Simulation summary

Hf2NbS3Te3 [P3m1] was studied in optB88-vdW, where its density of states N(E) averaged over approximately E<sub>F</sub> ± 0.2 eV equals 0.500 states/eV per atom.
MgY5Mn3Ni3 [Imm2] was studied in MACE-MPA-0 (machine-learned potential) (remark: without LO-TO splitting), where its ω<sub>max</sub>(Γ) equals 180 cm⁻¹.
SnZnSeTe [Cc, #9] was studied in DFT-PBEsol (remark: doubtful: the gap is so narrow that the bands may be inverted), where its conduction-band effective mass equals 0.26 m_0.
Sr<sub>2</sub>Ni<sub>2</sub>SiGe<sub>5</sub> [Amm2, #38] was studied in DFT-r2SCAN, where its formation energy equals -0.5 eV per atom.
CuAgC<sub>8</sub>As<sub>6</sub> [Cm, #8] was studied in GAM, where its density of states N(E) averaged over approximately E<sub>F</sub> ± 0.4 eV equals 0.236 states/eV per atom.
Within MACE-MPA-0 (machine-learned potential), Ru<sub>2</sub>Mn [P-3m1, #164] (remark: not the ground state) is found to have a stiffness matrix element C11 of 412.3 GPa, a stiffness matrix element C12 of 219.7 GPa, a stiffness matrix element C13 of 135.9 GPa, a stiffness matrix element C33 of 480.2 GPa and a stiffness matrix element C44 of 44.82 GPa.
CrMo<sub>4</sub>Ni [P3m1, #156] (lattice parameters set to WMo<sub>4</sub>Ni values) was studied in DFT-PBEsol, where its mean distance to the closest neighbouring atom equals 2.705 Å and its mean bond length between the Cr site and its 12 nearest neighbours equals 2.739 Å.
In<sub>2</sub>Al<sub>3</sub>BN<sub>6</sub> [R3, #146] was studied in DFT-PBEsol, where its ρ equals 4.860 g cm⁻³, its mean distance to the closest neighbouring atom equals 1.778 Å, its lattice parameter a equals 5.439 Å, its unit-cell edge length c equals 16.22 Å and its mean bond length between the In site and its 4 nearest neighbours equals 2.144 Å.
Pb<sub>2</sub>CdSnTe<sub>4</sub> [Cmme, #67] was studied in AM05, where its calculated bandgap energy equals 0.0 eV.
InGaSSe [R3m, #160] (under biaxial strain of +1.6% in the (0001) plane, other dimensions fixed) was studied in r2SCAN+D3(BJ), where its E<sub>strained</sub> − E<sub>unstrained</sub> equals 4.542 meV/atom and its mean biaxial stress (tension positive) equals 1.732 GPa.
AgSnSb [P3m1, #156] (-0.5% isotropic strain within the (0001) plane) was studied in DFT-HSE06, where its calculated bandgap energy equals 0.0 eV.
Within DFT-HSE06, MnFeRhGe [F-43m, #216] (remark: doubtful: the run may have ended in a false, metastable or unconverged electronic or spin state) is found to have a density of states N(E) averaged over approximately E<sub>F</sub> ± 0.2 eV of 0.645 states/eV per atom, a spin polarisation in the vicinity of the Fermi level of -49.06 % and a maximum local spin moment of 3.753 Bohr magnetons.
Within MACE-MPA-0 (machine-learned potential), ScMgAg<sub>2</sub>Au<sub>3</sub> [C2, #5] is found to have a minimum optical phonon frequency ω<sub>min</sub> at the Γ point (imaginary modes negative) of 12.61 cm⁻¹.
Within MVS, V<sub>6</sub>GeSi [Pm-3, #200] (under an applied pressure of 6 GPa) is found to have an optical reflectance for 589 nm light of 59.95 %, a refractive index at 589 nm of 4.011, an extinction coefficient κ (λ = 589 nm) of 3.867, a refractive index at 193 nm of 1.806 and an extinction coefficient κ (λ = 193 nm) of 2.095.
Within PBEsol+DMFT, V<sub>3</sub>Rh<sub>3</sub>Co<sub>2</sub> [Immm, #71] (under an applied pressure of 8 GPa) is found to have a largest persistent d-electron local moment in the paramagnet of 0.602 Bohr magnetons, an instantaneous d-shell moment (maximum over sites) of 1.924 Bohr magnetons and a quasiparticle mass enhancement 1/Z of 1.452.
Within DFT (LDA), SnGe12C3 [Pm] is found to have a formation energy of 0.5 eV per atom.
C<sub>3</sub>H<sub>6</sub>N<sub>8</sub> [P-1, #2] (under an applied pressure of 2 GPa) was studied in PET-OMAD-S+D3(BJ) (machine-learned potential), where its minimum optical phonon frequency ω<sub>min</sub> at the Γ point (imaginary modes negative) equals 69.80 cm⁻¹.
Y<sub>2</sub>PtPd<sub>3</sub> [R-3m, #166] was studied in DFT-r2SCAN, where its volume per atom equals 19 Å³ per atom.
Within r2SCAN+D3(BJ), Rb<sub>2</sub>CdTiO<sub>4</sub> [I-4, #82] (remark: doubtful) is found to have a reciprocal of the direction-averaged inverse hole effective mass of 3.415 m_0.
Within vdW-DF2, MnNi<sub>10</sub> [C2/m, #12] (under uniaxial strain of +3.6% in the [010] direction) is found to have a density of states N(E) averaged over approximately E<sub>F</sub> ± 0.4 eV of 1.474 states/eV per atom, a spin polarisation in the vicinity of the Fermi level of -31.25 % and a maximum local spin moment of 2.956 Bohr magnetons.
Within DD-RSH-CAM, Ag<sub>2</sub>AsOF<sub>5</sub> [Imm2, #44] is found to have an optical reflectance for 589 nm light of 2.905 %, a refractive index at 589 nm of 1.411, an extinction coefficient κ (λ = 589 nm) of 0.000, a refractive index at 193 nm of 1.512 and an extinction coefficient κ (λ = 193 nm) of 0.002.
Within SevenNet-l3i5 (machine-learned potential), Ti<sub>2</sub>TaNbNi<sub>2</sub>Ge<sub>10</sub> [I4/mmm, #139] is found to have a stiffness matrix element C11 of 181.7 GPa, a stiffness matrix element C12 of 119.1 GPa, a stiffness matrix element C13 of 81.12 GPa, a stiffness matrix element C33 of 121.9 GPa and a stiffness matrix element C44 of -14.45 GPa.
Within HSE06+D3, C5H8NO3PSe [P21/c] is found to have a ρ of 1.964 g cm⁻³, a mean distance to the closest neighbouring atom of 1.163 Å, a lattice parameter a of 8.024 Å, a unit-cell edge length b of 11.09 Å, a unit-cell edge length c of 9.150 Å and an angle between the a and c axes of the conventional cell of 94.39 degrees.
KSbN<sub>2</sub> [Fd-3m, #227] was studied in r2SCAN+rVV10, where its conduction-band effective mass equals 0.16 m_0.